Calculated properties

hybrid DFT (HSE06) gives ZnCdTeSe in R3m a computed smallest valence-to-conduction band separation at the same k-point of 0.81 eV and a computed SOC-corrected band gap of 0.50 eV. hybrid DFT (HSE06) gives AuO in C2/m a computed VBM–CBM gap of 0.81 eV. r2SCAN+rVV10 gives Y$_2$Cs$_2$Sb$_2$Se$_9$ in C2/m a magnetic moment per atom of 0.00 Bohr magnetons per atom. DFT (r2SCAN) gives the (3 3 1) facet of cadmium pyrotantalate in Fd$\bar{3}$m an E$_{surf}$ of 1.45 J/m². r2SCAN+rVV10 gives the (01$\bar{1}$3) facet of GaCu$_2$Y$_3$ in P$\bar{3}$m1 an E$_{vac}$ − E$_F$ of 3.38 eV. hybrid DFT (HSE06) gives HgCu$_2$SiTe$_2$Se$_2$ in C2 a computed smallest valence-to-conduction band separation at the same k-point of 0.80 eV and a computed SOC-corrected band gap of 0.69 eV. Experimentally, V3Sn (cubic, Pm-3n) has a formation enthalpy of -66.9 kJ/mol (298 K). DFT (r2SCAN) gives V3Sn in Cmcm a formation energy from the elements of -0.12 eV atom⁻¹. hybrid DFT (HSE06) predicts that TiSiO4 in F-43m has a computed smallest valence-to-conduction band separation at the same k-point of 6.20 eV, a crystallographic density D$_x$ of 1.91 g/cm^3 and a ΔE vs. competing phases of 36 meV atom⁻¹.